Formula  System  Method  Remark  Result
fcc Rh(100) capped with an ordered single layer of H at one atom per primitive surface unit cell  primitive surface mesh  LAK + Boltzmann transport  the same calculation in r2SCAN missed its lab check; the layer's order was imposed; the layer has no moiré or disorder to scatter from  fraction of drift momentum lost in surface scattering, 1 - p (0 if specular) 0.353; Δρ·d per surface, thick-film limit 2.33 μΩ cm nm
Si-terminated fluorite CoSi2(111) with a flat, clean surface  (Si) subsurface layer 1.53 Å below the top layer as cut, p(1×1) cell  LAK + Boltzmann transport  the same calculation in r2SCAN missed its lab check on pure metals  fraction of drift momentum lost in surface scattering, 1 - p (0 if specular) 0.293; Δρ·d per surface, thick-film limit 5.59 μΩ cm nm; diffuse scattering fraction 1 - p before relaxation (0 for specular scattering) 0.288; resistivity size-effect coefficient per surface, Δρ × t, thick-film limit, diffuse limit (p = 0) 19.05 μΩ cm nm
bcc Mo(211) with one adsorbed Mo atom per cell  146 Å² surface cell  r2SCAN + Boltzmann transport  this method missed its lab check  fraction of drift momentum lost in surface scattering, 1 - p (0 if specular) 0.611; resistivity increase due to surface scattering times film thickness, per surface, for thick films, averaged over the direction of current flow 7.01 μΩ cm nm; (ρ_film − ρ0)·t/2 for a thick film with two identical surfaces, j ∥ [1-1-1] 6.27 μΩ cm nm; (ρ_film − ρ0)·t/2 for a thick film with two identical surfaces, j ∥ [01-1] 7.75 μΩ cm nm; diffuse scattering cross section per defect 33.3 Å²; increase in ρt over the clean surface, normalized to 1 defect per nm² 3.82 μΩ cm nm
Ru-terminated RuAl(100) surface, CsCl structure type, atomically flat and clean  primitive surface mesh  PBEsol + Boltzmann transport  the same calculation in r2SCAN missed its lab check on pure metals  fraction of drift momentum lost in surface scattering, 1 - p (0 if specular) 0.040; Δρ·d per surface, thick-film limit 0.34 μΩ cm nm; diffuse scattering fraction 1 - p before relaxation (0 for specular scattering) 0.022; resistivity size-effect coefficient per surface, Δρ × t, thick-film limit, diffuse limit (p = 0) 8.45 μΩ cm nm
fcc Ir(110) with a flat, clean surface  primitive surface cell  r2SCAN + Boltzmann transport  this method missed its lab check  fraction of drift momentum lost in surface scattering, 1 - p (0 if specular) 0.481; resistivity increase due to surface scattering times film thickness, per surface, for thick films, averaged over the direction of current flow 3.36 μΩ cm nm; (ρ_film − ρ0)·t/2 for a thick film with two identical surfaces, j ∥ [1-10] 2.40 μΩ cm nm; (ρ_film − ρ0)·t/2 for a thick film with two identical surfaces, j ∥ [001] 4.32 μΩ cm nm; diffuse scattering fraction 1 - p before relaxation (0 for specular scattering) 0.466; resistivity size-effect coefficient per surface, Δρ × t, thick-film limit, diffuse limit (p = 0) 6.99 μΩ cm nm
Al-terminated θ-CuAl2(110) with a flat, clean surface  cut with its top layer 1.35 Å above the next (Al) layer, termination variant 1, primitive surface cell  LAK + Boltzmann transport  the same calculation in r2SCAN missed its lab check on pure metals  fraction of drift momentum lost in surface scattering, 1 - p (0 if specular) 0.396; resistivity increase due to surface scattering times film thickness, per surface, for thick films, averaged over the direction of current flow 5.33 μΩ cm nm; (ρ_film − ρ0)·t/2 for a thick film with two identical surfaces, j ∥ [001] 4.32 μΩ cm nm; (ρ_film − ρ0)·t/2 for a thick film with two identical surfaces, j ∥ [1-10] 6.33 μΩ cm nm; diffuse scattering fraction 1 - p before relaxation (0 for specular scattering) 0.429; resistivity size-effect coefficient per surface, Δρ × t, thick-film limit, diffuse limit (p = 0) 13.44 μΩ cm nm
H adatom on fcc Al(100), one per surface cell  slab supercell with a 128 Å² surface area per side  LAK + Boltzmann transport  the same calculation in r2SCAN missed its lab check  fraction of drift momentum lost in surface scattering, 1 - p (0 if specular) 0.169; Δρ·d per surface, thick-film limit 1.95 μΩ cm nm; diffuse scattering cross section per defect 12.8 Å²; increase in ρt over the clean surface, normalized to 1 defect per nm² 1.49 μΩ cm nm
Al-terminated CsCl-type NiAl(111) with 15.6 O atoms per nm², deposited at random and annealed  2 structures sampled and averaged, surface repeat unit of 128 Å²  LAK + Boltzmann transport  the same calculation in r2SCAN missed its lab check on pure metals  fraction of drift momentum lost in surface scattering, 1 - p (0 if specular) 0.839; Δρ·d per surface, thick-film limit 13.31 μΩ cm nm
D513 Ni2Al3(11-20) roughened by a half-monolayer strip of its own atoms between two straight steps  steps spaced roughly 13.9 Å apart, supercell area A = 135 Å²  PBEsol + Boltzmann transport  the same calculation in r2SCAN missed its lab check on pure metals  fraction of drift momentum lost in surface scattering, 1 - p (0 if specular) 0.396; resistivity increase due to surface scattering times film thickness, per surface, for thick films, averaged over the direction of current flow 11.00 μΩ cm nm; Δρ∥·t per surface in the large-thickness limit (current parallel to the steps, along [0001]) 7.93 μΩ cm nm; surface-induced resistivity increment times thickness, Δρs·d, per surface (thick film, transport along [1-100], perpendicular to the steps) 14.09 μΩ cm nm
annealed O adlayer on CsCl-type IrAl(110), randomly deposited, areal density 7.9 atoms/nm²  2 structures sampled and averaged, surface repeat unit of 101 Å²  PBEsol with spin–orbit coupling + Boltzmann transport  the same calculation in r2SCAN missed its lab check on pure metals; a wider cell would probably scatter more  fraction of drift momentum lost in surface scattering, 1 - p (0 if specular) 0.408; resistivity increase due to surface scattering times film thickness, per surface, for thick films, averaged over the direction of current flow 17.71 μΩ cm nm; (ρ_film − ρ0)·t/2 for a thick film with two identical surfaces, j ∥ [001] 14.48 μΩ cm nm; (ρ_film − ρ0)·t/2 for a thick film with two identical surfaces, j ∥ [1-10] 20.82 μΩ cm nm
hcp Ru(10-10) under a thin melt-quenched SiOCH layer  layer of 63 atoms per nm², mean of 2 samples, cut with its top layer 0.78 Å above the next, 92 Å² surface cell  r2SCAN + Boltzmann transport  this method missed its lab check; a learned potential made the layer  fraction of drift momentum lost in surface scattering, 1 - p (0 if specular) 0.813; resistivity increase due to surface scattering times film thickness, per surface, for thick films, averaged over the direction of current flow 5.50 μΩ cm nm; (ρ_film − ρ0)·t/2 for a thick film with two identical surfaces, j ∥ [1-210] 7.48 μΩ cm nm; (ρ_film − ρ0)·t/2 for a thick film with two identical surfaces, j ∥ [0001] 3.53 μΩ cm nm
hcp Ru(10-11) roughened by a half-monolayer strip of its own atoms between two straight steps  cut with its top layer 0.34 Å above the next, steps about 14.6 Å apart, 79 Å² surface cell  LAK + Boltzmann transport  the same calculation in r2SCAN missed its lab check  fraction of drift momentum lost in surface scattering, 1 - p (0 if specular) 0.649; resistivity increase due to surface scattering times film thickness, per surface, for thick films, averaged over the direction of current flow 5.83 μΩ cm nm; Δρ∥·t per surface in the large-thickness limit (current parallel to the steps, along [1-210]) 4.07 μΩ cm nm; surface-induced resistivity increment times thickness, Δρs·d, per surface (thick film, transport along [10-1-2], perpendicular to the steps) 7.60 μΩ cm nm
Si-terminated A15 Mo3Si(110) with a flat, clean surface  primitive surface cell  r2SCAN + Boltzmann transport  this method missed its lab check on pure metals  fraction of drift momentum lost in surface scattering, 1 - p (0 if specular) 0.302; resistivity increase due to surface scattering times film thickness, per surface, for thick films, averaged over the direction of current flow 5.17 μΩ cm nm; (ρ_film − ρ0)·t/2 for a thick film with two identical surfaces, j ∥ [001] 2.40 μΩ cm nm; (ρ_film − ρ0)·t/2 for a thick film with two identical surfaces, j ∥ [1-10] 7.95 μΩ cm nm; diffuse scattering fraction 1 - p before relaxation (0 for specular scattering) 0.376; resistivity size-effect coefficient per surface, Δρ × t, thick-film limit, diffuse limit (p = 0) 17.12 μΩ cm nm
D513 Cu2Al3(11-20) under a thin melt-quenched SiO2 layer  layer areal density 38 atoms/nm², average of 2 samples, 142 Å² in-plane cell  r2SCAN + Boltzmann transport  this method missed its lab check on pure metals; a learned potential made the layer; a wider cell would probably scatter more  fraction of drift momentum lost in surface scattering, 1 - p (0 if specular) 0.836; resistivity increase due to surface scattering times film thickness, per surface, for thick films, averaged over the direction of current flow 23.75 μΩ cm nm; (ρ_film − ρ0)·t/2 for a thick film with two identical surfaces, j ∥ [0001] 29.35 μΩ cm nm; (ρ_film − ρ0)·t/2 for a thick film with two identical surfaces, j ∥ [1-100] 18.10 μΩ cm nm
IrAl(110) (CsCl structure type) covered by a thin melt-quenched SiOCH overlayer  layer areal density 54 atoms/nm², average of 2 samples, 101 Å² in-plane cell  PBEsol + Boltzmann transport  the same calculation in r2SCAN missed its lab check on pure metals; a learned potential made the layer; a wider cell would probably scatter more  fraction of drift momentum lost in surface scattering, 1 - p (0 if specular) 0.416; resistivity increase due to surface scattering times film thickness, per surface, for thick films, averaged over the direction of current flow 16.99 μΩ cm nm; (ρ_film − ρ0)·t/2 for a thick film with two identical surfaces, j ∥ [001] 10.42 μΩ cm nm; (ρ_film − ρ0)·t/2 for a thick film with two identical surfaces, j ∥ [1-10] 23.36 μΩ cm nm
bcc W(100) roughened by 0.5 monolayer of its own atoms on random lattice sites  2 structures sampled and averaged, surface repeat unit of 161 Å²  LAK + Boltzmann transport  the same calculation in r2SCAN missed its lab check; the bare face reconstructs in this cell  fraction of drift momentum lost in surface scattering, 1 - p (0 if specular) 0.841; Δρ·d per surface, thick-film limit 19.28 μΩ cm nm